At the r2SCAN+rVV10 level, the monoclinic Bi2WO4(TeO3)2 (100) surface (C2/c, No. 15) shows an E_vac − E_CBM (semilocal DFT) of 2.72 eV and a semi-local DFT ionization potential (IP) of 5.89 eV.
According to r2SCAN, the hexagonal SrPt3Cu2 (21-31) surface (P6/mmm, No. 191) has a work function of 4.24 eV.